Calculated properties

Ga2InN3 (R3), under uniaxial strain of -0.8% in the [0001] direction; mBJ; calculated smallest direct gap: 2.007 eV
Ba2PbGeF12 (C2/m), -1.5% uniaxial strain along [010]; HSE06@PBE; calculated smallest direct gap: 5.527 eV